When Ti2SnPb3O9 (Cm, no. 8) (+1% uniaxial strain along [010]) is calculated with BLYP (remark: doubtful: the cell may not be fully relaxed), the hole mass (harmonic mean over directions) is 0.635 m_e.
When Ga2TeSe (P-3m1, no. 164) is calculated with r2SCAN+D3(BJ) (remark: doubtful: it includes the strain energy of another functional's geometry), the energy of formation is -0.52 eV/atom.
We ran PET-OMAD-S (machine-learned potential) on titanium monosulfide (P6_3/mmc, no. 194) (+2.25% biaxial strain in the (0001) plane, other dimensions held) (remark: without LO-TO splitting) and found that its top optical phonon is 326 cm-1.
When Zr2HfGeO8 (P-4m2, no. 115) (at 16 GPa) is calculated with DFT (PBEsol), the lattice constant a is 3.446 Å, the lattice constant c is 10.15 Å, the density is 7.741 g/cm³, the mean distance to the nearest neighbour is 1.990 Å, the shortest distance from Ge to its first shell of neighbours is 1.941 Å and the longest distance from Ge to its first shell of neighbours is 1.941 Å.
When C15 V2Ta (+3.6% biaxial strain in the (001) plane, other dimensions held) is calculated with PET-OMAD-S (machine-learned potential), the lowest optical phonon at the zone centre (negative if imaginary) is 120.3 cm⁻¹.
We ran DFT (PBE) on Mo3WN4 (P-3m1, no. 164) (-1% biaxial strain in the (0001) plane) and found that its density of states within about 0.2 eV of the Fermi level is 0.375 states/eV per atom, its energy relative to the unstrained cell is 4.447 meV/atom and its mean in-plane stress, positive in tension is -7.297 GPa.
We ran mBJ on Y3Si6N11 (P4bm, no. 100) and found that its mean electron mass is 2.15 m_e.
We ran PET-OMat-S (machine-learned potential) on AlCuLi2As2 (R3m, no. 160) (at 10 GPa) and found that its volume is 15.1 Å³/atom.